| crystal | symmetry | system | functional | result |
|---|---|---|---|---|
| Ge<sub>4</sub>Si<sub>3</sub>C | R3m | -1.5% (11-20) biaxial strain | PET-OMat-S (machine-learned potential) | E<sub>strained</sub> − E<sub>unstrained</sub> 4.972 meV/atom; ⟨σ<sub>∥</sub>⟩ (tension positive) -2.755 GPa |
| A15 V3Ge | Pm-3n | +1.12% shear strain between [001] and [110] | PET-OMat-S (machine-learned potential) | E<sub>strained</sub> − E<sub>unstrained</sub> 0.289 meV/atom; tangential stress 0.603 GPa |
| Pb3O4 | P42/mbc | +2% biaxial strain in the (100) plane | r²SCAN | E<sub>strained</sub> − E<sub>unstrained</sub> 1.974 meV/atom; ⟨σ<sub>∥</sub>⟩ (tension positive) 0.863 GPa |
| AlGa<sub>2</sub>B<sub>2</sub>As<sub>5</sub> | Cm | -1% (010) biaxial strain | MACE-MPA-0 (machine-learned potential) | E<sub>strained</sub> − E<sub>unstrained</sub> 1.859 meV/atom; ⟨σ<sub>∥</sub>⟩ (tension positive) -1.554 GPa |
| MoAu5 | P-62m | +2% biaxial strain in the (0001) plane, other dimensions held | MACE-MPA-0 (machine-learned potential) | E<sub>strained</sub> − E<sub>unstrained</sub> 12.49 meV/atom; ⟨σ<sub>∥</sub>⟩ (tension positive) 5.207 GPa |
| ordered Pb<sub>2</sub>Cu<sub>2</sub>Te<sub>0.5</sub>S<sub>0.5</sub>Se<sub>2</sub> | P-1, #2 | +2.4% biaxial strain in (100), no Poisson relaxation | vdW-DF3-opt2 | E<sub>strained</sub> − E<sub>unstrained</sub> 6.736 meV/atom; ⟨σ<sub>∥</sub>⟩ (tension positive) 2.193 GPa |
| Fe13Ge3 | Pm-3m | +0.75% uniaxial strain along [110] | CHGNet 0.3.0 (machine-learned potential) | E<sub>strained</sub> − E<sub>unstrained</sub> -0.365 meV/atom; longitudinal stress in uniaxial tension (+) or compression (−) -0.911 GPa |
| C<sub>10</sub>F<sub>8</sub> | P2<sub>1</sub>/c | ε_[010] = +0.8%, uniaxial | r2SCAN+D3(BJ) | E<sub>strained</sub> − E<sub>unstrained</sub> 0.008 meV/atom; longitudinal stress in uniaxial tension (+) or compression (−) 0.074 GPa |